B2 YAl: calculated and measured properties

Lattice constant a. Calculations give 3.564 Å with DFT (PBEsol) and 3.602 Å with r2SCAN meta-GGA. Experiment gives 3.754 Å (CsCl type, 298 K).